GGA-PBEsol gives a V_Cl⁰ center (8-fold site) in alpha-Gd₂NCl₃ (24-atom host supercell, chemical potentials taken from the elemental phases) an E_form of 4.16 eV.
r²SCAN+SOC predicts that a N_C center (next to 3 Ta and 3 Ti) in trigonal TaTi₂C₃ (P-3m1) (on 1 of 12 sublattice sites) has a D(E) averaged from about 0.4 eV below to about 0.4 eV above E_F of 0.254 states/eV per atom.